DFT results

RbBaHgBi [F4̄3m, cubic]; PET-MAD-S 1.6 (machine-learned potential); lowest Γ-point phonon frequency excluding acoustic modes (imaginary reported as negative) 31.89 cm-1
Bi₂OS₂ [P4/nmm, tetragonal], +2% biaxial strain in the (001) plane; PET-MAD-S 1.6+D3(BJ) (machine-learned potential); volume per atom 22.2 Å³ per atom
CrRh₂ [Immm, orthorhombic]; DFT-PBEsol (remark: not the ground state; doubtful); shear sound speed (polycrystalline) 3.527 km s⁻¹; Debye temperature from elastic constants 500.9 K
CaMgS₂ [P4/mmm, tetragonal]; PET-MAD-S 1.6 (machine-learned potential); lowest Γ-point phonon frequency excluding acoustic modes (imaginary reported as negative) 115.0 cm-1
MgZnO₂ [P6̄m2, hexagonal]; DFT-r2SCAN; orientation-averaged phonon thermal conductivity at 300 K 29.97 W m⁻¹ K⁻¹; κph(300 K) perpendicular to the c axis 24.84 W m⁻¹ K⁻¹; c-axis lattice thermal conductivity at 300 K 40.22 W m⁻¹ K⁻¹; average lattice thermal conductivity of the isotopically pure crystal at 300 K 31.16 W m⁻¹ K⁻¹
YScIn₆ [P4/mmm, tetragonal]; MACE-MPA-0 (machine-learned potential); C44 21.02 GPa; νH 0.294; polycrystalline longitudinal elastic wave velocity vl 3.546 km s⁻¹; shear sound speed (polycrystalline) 1.916 km s⁻¹; Debye temperature from elastic constants 219.6 K
Y₂Hf₂RuIr₃ [I4mm, tetragonal]; OFR2 (remark: doubtful: it includes the strain energy of another functional's geometry); formation energy referenced to the P4/mmm phases of YHfIr₂ and YHfRu₂ -20.85 meV atom⁻¹
TaW₅ [Cmmm, orthorhombic], -2.4% uniaxial strain along [001]; DFT-r2SCAN; calculated band gap 0.00 eV
W₆MoSn [Pm3̄, cubic]; DFT-HSE06 (remark: without LO-TO splitting); highest-frequency Γ mode without LO–TO splitting 238 cm-1
SiGeC₂ [Ama2, orthorhombic]; DFT-HSE06; ΔHf 0.93 eV atom⁻¹
InGaSb₂ [C222, orthorhombic]; DFT-PBEsol; density of states N(E) averaged over approximately EF ± 0.2 eV 0.379 states/eV per atom; average band velocity magnitude at EF 10.96 10⁵ m/s
Cs₂KRbSeS [I2₁2₁2₁, orthorhombic]; DFT-PBEsol; ΔHf -1.06 eV atom⁻¹
YZr₂N₃ [P3̄m1, trigonal]; vdW-DF2; C33 359.3 GPa; C44 136.4 GPa; νH 0.231; polycrystalline longitudinal elastic wave velocity vl 7.555 km s⁻¹; shear sound speed (polycrystalline) 4.466 km s⁻¹; Debye temperature from elastic constants 617.4 K
AgCu₂Al₄ [Cmmm, orthorhombic]; PET-OMat-S (machine-learned potential); lowest Γ-point phonon frequency excluding acoustic modes (imaginary reported as negative) 64.97 cm-1
TeI3 [Cm]; optB88-vdW; lowest Γ-point phonon frequency excluding acoustic modes (imaginary reported as negative) 17.13 cm-1
LaNi3Cu2 [P6/mmm]; DFT-PBEsol; ab-plane electron-phonon resistivity at 300 K 22.83 μΩ-cm; e-ph resistivity at 300 K (I ∥ c) 11.46 μΩ-cm; total EPC strength λ 0.201; electronic mean free path at T = 300 K 8.791 nm
AgIrS₂ [R3̄m, rhombohedral]; vdW-DF3-opt1; ΔHf -0.24 eV atom⁻¹
LaNiZnGe₂ [I4̄m2, tetragonal], on the lattice of LaPdZnGe2; DFT-r2SCAN; mean nearest-neighbor separation 2.667 Å; mean distance between the nickel site and the 4 closest atoms 2.508 Å
Ga3AlN2As2 [R3m]; DFT-HSE06; calculated band gap 0.00 eV
Hf3Si2 [P4/mbm]; DFT-PBEsol; lowest Γ-point phonon frequency excluding acoustic modes (imaginary reported as negative) 97.41 cm-1
MgLuZn [P-62m]; PET-OMat-S (machine-learned potential); compression modulus 54 GPa
NaPd₃B [P6/mmm, hexagonal]; r²SCAN+SOC; density of states N(E) averaged over approximately EF ± 0.2 eV 0.196 states/eV per atom
YLu₃Zn₂In₂ [I4mm, tetragonal]; DFT-PBEsol; polycrystalline longitudinal elastic wave velocity vl 3.656 km s⁻¹; shear sound speed (polycrystalline) 2.037 km s⁻¹; Debye temperature from elastic constants 239.7 K
Mn₂FeNi [Pmm2, orthorhombic]; LAK; volume per atom 10.7 Å³ per atom
Cd₃ZnSe₄ [Amm2, orthorhombic]; DFT-PBEsol; lowest Γ-point phonon frequency excluding acoustic modes (imaginary reported as negative) 32.78 cm-1
TaIrPtZn [I4̄m2, tetragonal]; DFT-PBEsol; volume per atom 14.8 Å³ per atom
BaCu2Si2N [I4/mmm]; WC; ΔHf -0.52 eV atom⁻¹
MgCd3B8 [P6/mmm]; BEEF-vdW; C33 212.0 GPa; C44 24.80 GPa; formation energy referenced to the P6/mmm phases of MgB₂ and CdB₂ 20.69 meV atom⁻¹; νH 0.305
Sc₃Se₂S₂ [C2/m, monoclinic], +3% biaxial strain in the (001) plane; DFT-r2SCAN (remark: without LO-TO splitting); highest-frequency Γ mode without LO–TO splitting 296 cm-1
Sc₃As₂S [Immm, orthorhombic]; PET-MAD-S 1.6 (machine-learned potential); GH 58.66 GPa; Hill-averaged Young's modulus 143.2 GPa; νH 0.221; polycrystalline longitudinal elastic wave velocity vl 6.051 km s⁻¹; shear sound speed (polycrystalline) 3.623 km s⁻¹; Debye temperature from elastic constants 442.5 K
LaCo₃Pd₂ [Cmmm, orthorhombic]; DFT-PBEsol; density of states N(E) averaged over approximately EF ± 0.2 eV 1.001 states/eV per atom; spin polarisation in the vicinity of the Fermi level -64.59 %; largest atomic spin magnetic moment 1.581 μ_B
WNbS₂TeSe [Pm, monoclinic]; DFT-HSE06; calculated band gap 0.00 eV